Computed values

DFT (PBEsol) run on TiCo5 (#8), -0.75% isotropic strain within the (010) plane finished: magnetic moment = 0.85 μB per atom
DFT (PBEsol) run on RhNi7 (#225) finished: magnetic moment = 0.66 μB per atom
HSE03 run on neptunium tribromide (#176), +1.6% isotropic strain within the (0001) plane finished: magnetic moment = 1.00 μB per atom
DFT (r2SCAN) run on BaOsF6 (#166), at p = 10 GPa finished: magnetic moment = 0.25 μB per atom
DFT (r2SCAN) run on Mn2Co21B6 (#225), at p = 3 GPa finished: magnetic moment = 1.23 μB per atom
hybrid DFT (HSE06) run on FeCo3Si2 (#12), at p = 7.5 GPa (remark: doubtful) finished: magnetic moment = 1.17 μB per atom
DFT (PBEsol) run on MnFe2Al3 (#65), at p = 8 GPa finished: magnetic moment = 0.51 μB per atom
optPBE-vdW run on PtCo2PdNi4 (#115) finished: magnetic moment = 0.84 μB per atom
DFT (PBEsol) run on Fe3CoPt2Ni2 (#47), under uniaxial strain of +1.5% in the [100] direction, other dimensions fixed finished: magnetic moment = 1.49 μB per atom
DFT (PBEsol) run on Fe3Rh (#225) finished: magnetic moment = 2.27 μB per atom; vs observed: Fe0.75Rh0.25 (alloy): saturation moment per atom = 2.39 μB (0 K)
DFT (r2SCAN) run on Hf2Co3Ni4 (#12) finished: magnetic moment = 0.49 μB per atom
hybrid DFT (HSE06) run on sodium chromite (#12), same cell size and shape as InCrO2 finished: magnetic moment = 0.00 μB per atom
DFT (PBEsol) run on Co2AgNi5 (#3), +1.5% isotropic strain within the (001) plane finished: magnetic moment = 0.78 μB per atom
PBEsol+SOC run on Hf3CrN4 (#166) finished: magnetic moment = 0.23 μB per atom
DFT (PBEsol) run on CrPd2 (#11), +1.2% isotropic strain within the (001) plane finished: magnetic moment = 0.00 μB per atom
HSE12s run on Ti2Cu3Al (#65) (remark: doubtful: it relaxed to a cell whose proportions differ from the given one's by over 8%) finished: magnetic moment = 0.47 μB per atom